Crystal & System & Functional & Remark & Result \\
\hline
4H-SiC(0001) with a monolayer of OH (one on each top Si site) & Al atom (bonded to 3 C, and to O of the surface) of intact adsorbed AlEt3, coverage 1.02 per nm² & HSE06 ΔSCF on r2SCAN+rVV10 geometries & its lab check passed, but had no case like this; an idealized termination; its calibration, in a metal, may not carry over & Al 2p3/2 binding energy (referenced to the vacuum level of the adsorbate-free surface, calibrated to one measured line) 76.93 eV \\
gas-phase transition state leading from RhCl(CO) and HCl to the oxidative-addition product RhHCl$_2$(CO) & triplet path & ωB97X-D3(BJ) & - & breaking chlorine–hydrogen bond distance 1.78 angstrom; bond order (Mayer) of the Cl–H bond undergoing cleavage 0.28; distance between the Rh and Cl atoms of the bond being made 2.32 angstrom; Mayer bond order (MBO) of the Rh–Cl bond being formed 0.77; distance between the Rh and H atoms of the bond being made 1.55 angstrom; Mayer bond order (MBO) of the Rh–H bond being formed 0.67 \\
Cl at the Ir(111)/N-terminated wurtzite AlN(000$\bar{1}$) coincidence interface & one solute atom per 0.77 nm², matched at 4:3 surface cells, rotated by 30°, AlN strained by 1% and 1% & r²SCAN & not checked against measurements; an idealized interface, with no sites tried inside the AlN & solute segregation energy to the lowest-energy site from a substitutional site in bulk Ir (negative if bound) -2.88 eV \\
pristine Ru(0001) & bis(ethylcyclopentadienyl)ruthenium adsorbed on a full inhibitor layer of hexanethiol (bound by HexSH → C6H13S* + ½ H2; 5.7 per nm²), 1.57 nm² cell & rev-vdW-DF2//r2SCAN+rVV10 & not checked against measurements & energy change on adsorption of the intact molecule (negative if bound) -0.35 eV \\